Calculated properties

Within DFT (LDA), substitutional Pb on the Ga site in CuAu-type In0.5Ga0.5As (sublattice concentration 1/8) (remark: doubtful: it includes the strain energy of another functional's geometry) is found to have a substitution energy of 1.44 eV.

Substitutional Zn on the In site in ordered In0.5Ga0.5S0.5Se0.5 in R3m (sublattice concentration 1/7) was studied in PBE+D3(BJ), where its substitution energy equals 0.64 eV.